DFT results

formula & space group & system & theory & distance from Pt to its nearest atom (in the bulk, charge 0) [Å] & Löwdin charge of Pt (in the bulk, charge 0) [e] & relaxation volume (in the bulk, charge 0) [Å³] \\
\hline
Si & Fd-3m, No. 227 & perfect 60° dislocation with an interstitial Pt at its core,, Burgers vector 1/2⟨110⟩, line along ⟨110⟩, glide plane (111), core structure: glide set, with a 5/7 ring and its core atoms paired along the line, one defect per 15.4 Å of line & r²SCAN & 2.40 & 0.32 & 14.0 \\